DFT results

Compound, Space group, System, Functional, Remark, Result
Ta2C, P-3m1, Cr on Ta's site, r²SCAN, -, Bader charge on Cr 0.76 e; atomic magnetic moment of chromium 2.13 μ_B; relaxation volume -3.7 Å³; nearest Cr–C separation 2.12 Å
Ta, "Im-3m, cubic", Cr(i) migration, r²SCAN, -, Bader atomic charge of chromium in the transition-state configuration -0.70 e; transition-state chromium magnetic moment 0 μ_B; relaxation volume at the saddle point 18.1 Å³; minimum Cr-Ta distance at the transition state 2.17 Å
Si2 Zr1, "Cmcm, orthorhombic", "chromium diffusion by exchange with a vacancy, Zr-site substitution with a V_Zr partner, c < a < b setting", r²SCAN, -, chromium Bader net charge in the minimum-energy state 0.73 e; Cr magnetic moment in the lowest-energy configuration 2.55 μ_B; relaxation volume in the lowest-energy state -17.1 Å³; nearest chromium-silicon separation in the lowest-energy state 2.55 Å
Ru, "P6_3/mmc, hexagonal", "cleavage along a (0001) plane doped with Cr at Ru sites, chromium sheet concentration 3.95/nm², equivalent to 1 in every 4 primitive planar cells, neutral supercell, to be split at an interlayer distance of 2.13 Å, Cr in the still intact crystal", r²SCAN, r2SCAN probably overstates the clean faces' magnetism, Bader charge on Cr 0.85 e; nearest Cr–Ru separation 2.631 Å; atomic magnetic moment of chromium 2.01 μ_B
interstitial Cr in a-SiCN:H with 39 at.% H, -, "charge state 0, averaged over cells", r²SCAN, the glass is a bond-switching model; a saddle is unconfirmed, Bader charge of chromium (Cr) at the saddle point of the diffusion hop 0.88 e; total spin magnetic moment at the top of the migration barrier 4 μ_B; distance from Cr to its nearest atom at the transition state of migration 1.76 Å; strain energy of the glass at the transition state of migration 3.38 eV
Al1 Rh1, "Pm-3m, cubic", "chromium diffusion by exchange with a vacancy, on the Rh sublattice, in a pair with one Rh vacancy", r²SCAN, -, Bader atomic charge of chromium in the transition-state configuration 0.05 e; transition-state chromium magnetic moment 2.89 μ_B; relaxation volume at the saddle point 4.1 Å³; minimum Cr-Al distance at the transition state 2.51 Å; minimum Cr-Rh distance at the transition state 2.89 Å